- Rh<sub>3</sub>Pt<sub>5</sub> [No. 119]: r²SCAN density of electronic states g(E) within roughly 0.2 eV on either side of the Fermi level 1.736 states/eV per atom
- HfNb<sub>6</sub>C<sub>2</sub>N<sub>5</sub> [No. 44]: r²SCAN longest C bond length in the first coordination shell 2.238 Å